{"formula": "Al2Nd2SrO7", "sg": "I4/mmm", "xc": "DFT-r2SCAN", "remark": "4f moments left out", "magnetic moment [μB/atom]": 0.00}
{"formula": "AgLiF6", "sg": "Fm-3m", "xc": "DFT-PBE", "magnetic moment [μB/atom]": 0.00}
{"formula": "alpha-cristobalite GeO2", "sg": "P4_12_12", "xc": "DFT-r2SCAN", "magnetic moment [μB/atom]": 0.00}
{"formula": "Bi3Ti2Zr3", "sg": "P6_3/mcm", "xc": "DFT-r2SCAN", "magnetic moment [μB/atom]": 0.14}